Computed values

- monoclinic K2FeAlO4 in Pc: PBE energy of formation -1.97 eV/atom
- orthorhombic Sr2PdH4 in Pnma: r²SCANh energy of formation -0.67 eV/atom
- tetragonal Sr2LuTaO6 in I4/m: r²SCANh energy of formation -3.48 eV/atom
- orthorhombic Sc3Ni2Si3 in Cmcm: PBE energy of formation -0.88 eV/atom
- orthorhombic Cs2CoSiO5 in Aem2: r2SCAN energy of formation -1.99 eV/atom
- orthorhombic MoCl3 in Pnna: r²SCAN+U+rVV10 energy of formation -1.26 eV/atom; vs observed: MoCl3 (monoclinic): formation enthalpy = -393 kJ/mol (298 K)
- hexagonal Mg2InGaO5 in P6_3mc: r2SCAN energy of formation -2.38 eV/atom
- tetragonal BaPt2Sb2 in P4/nmm: r2SCAN energy of formation -0.89 eV/atom
- tetragonal LaRhSi in P4/nmm: r²SCAN+rVV10 energy of formation -1.00 eV/atom
- rhombohedral Fr3Sb2Cl9 in R3m: r²SCAN+rVV10 energy of formation -1.68 eV/atom
- rhombohedral Na2FeScO4 in R-3m: r²SCAN+U energy of formation -2.48 eV/atom
- CuTaTe3 in Pnma: r²SCAN+D4 energy of formation -0.32 eV/atom
- SrGa2Se4 in Ama2: r²SCAN+D3 energy of formation -1.24 eV/atom
- orthorhombic Bi2O3 in Cmc2_1: optB86b-vdW energy of formation -1.19 eV/atom; vs observed: Bi2O3 (P21/c): formation enthalpy = -577 kJ/mol (298 K)
- orthorhombic RhO2H in Pnnm: r2SCAN energy of formation -0.97 eV/atom
- tetragonal Li4Cd5Se4S3 in I-4m2, non-spin-polarized: r2SCAN energy of formation -1.02 eV/atom